PBEsol run on Al5P3Sb2 (space group I-4m2), Zn substituting for Al (site 2 of 3), 20% Zn finished: lattice constant a = 3.941 Å, lattice constant c = 30.11 Å, mean distance from the doped site to its 4 nearest neighbours = 2.384 Å, change in volume per atom = -1.291 %
PBEsol run on CoCu (space group R-3m, no. 166), Al atom occupying a Co lattice site (Al_Co), with 25% aluminum finished: lattice constant a = 2.487 Å, lattice constant c = 12.52 Å, mean distance from the doped site to its 12 nearest neighbours = 2.510 Å, change in volume per atom = 2.804 %